First-principles data

perturbation theory for phonon-assisted absorption (PBEsol, moved to HSE06's band edges) run on molybdenum trioxide-II (P21/m) finished: indirect (phonon-assisted) absorption coefficient 0.2 eV above the bandgap at 10 K = 325.9 per cm, phonon-assisted optical absorption coefficient just above the band gap = 555.8 per cm